Computed values

Formula  Symmetry  Method  Result
Ba2Sr2CaTi5O15  Amm2, orthorhombic  r2SCAN with independent particles and HSE06's gap  Abbe number V_d 22.8; difference in optical absorption threshold between polarizations 0.17 eV; high-frequency dielectric constant ε_∞ in the independent-particle approximation 4.81; photovoltaic efficiency limit for an absorber thickness of 500 nm 0.0 %; absorption coefficient at 589 nm 0.00 per μm
ordered Mg0.2Zn0.8Te  I-4, tetragonal  r2SCAN+rVV10 with independent particles and G0W0's gap  Abbe number V_d 10.5; difference in optical absorption threshold between polarizations 0.00 eV; high-frequency dielectric constant ε_∞ in the independent-particle approximation 6.57; photovoltaic efficiency limit for an absorber thickness of 30 nm 1.4 %; absorption coefficient at 589 nm 0.00 per μm